Calculated properties

With r2SCAN+rVV10, we obtain for monoclinic C4H10Cl4NbS2 (P21, No. 4) a VB effective density of states at 300 K of 1.2e+21 cm^-3, an energy separation to the next valence band of the same spin of 0.00 eV and an energy separation between the spin-up and spin-down valence-band maxima of 1.96 eV. With r2SCAN, we obtain for tetragonal YbNi2Ge2 (I4/mmm, No. 139) an Yb 5d partial density of states at the Fermi level per eV per Yb atom of 0.49, an Yb 4f partial density of states at the Fermi level per eV per Yb atom of 1.30, a Ni 3d partial density of states at the Fermi level per eV per Ni atom of 0.77, a Ge 4s partial density of states at the Fermi level per eV per Ge atom of 0.038 and a Ge 4p partial density of states at the Fermi level per eV per Ge atom of 0.39. With r2SCAN, we obtain for orthorhombic Ca3Zn4Ge4 (Immm, No. 71) (remark: metallic, and in good metals electrons carry most of the heat) a bulk-to-shear modulus ratio of 1.47, a longitudinal speed of sound of 4.93 km/s, a shear-wave speed c_s of 2.94 km/s, an average acoustic velocity of 3.26 km/s, a Debye temperature (Θ_D) of 355 K and a minimum lattice thermal conductivity of 0.81 W/(m K). Calculations on monoclinic C8H10O5 (P21, No. 4) with r2SCAN with spin–orbit coupling yield a r2SCAN+SOC band gap of 3.88 eV.